Computed values

1. (10-10)-oriented 4H-SiC surface (space group P6₃mc, #186), 8.0 Å film, hydrogen-capped: PBE+D3 (remark: doubtful: it includes the strain energy of another functional's geometry) surface energy referenced to the bulk and molecular H₂ 0.049 J/m2
2. (110)-oriented zinc-blende SnGe surface, 10.8 Å film, hydrogen-capped: PBEsol surface energy referenced to the bulk and molecular H₂ 0.434 J/m2
3. (11-20)-oriented rhombohedral SiGe surface (space group R-3m, #166), 7.9 Å film, hydrogen-capped: PBE surface energy referenced to the bulk and molecular H₂ 0.236 J/m2
4. diamond-cubic Ge (space group Fd-3m), (111) surface, 16.6 Å film, hydrogen-capped: LDA surface energy referenced to the bulk and molecular H₂ 0.168 J/m2